Simulation summary

Q: What does DFT (PBEsol) give for AlIn₅N₆ [P31m] (remark: doubtful: the gap is so narrow that the bands may be inverted)?
A: The hole mass (harmonic mean over directions) is 0.125 m_e.

Task: estimate the DFT (PBEsol) result for SnZr₃Ba₄O₁₂ [P4/mmm] (biaxial ε∥ = -2%, (001) plane).
Answer: hole mass (harmonic mean over directions) 1.652 m_e, energy relative to the unstrained cell 13.52 meV/atom and mean in-plane stress, positive in tension -7.808 GPa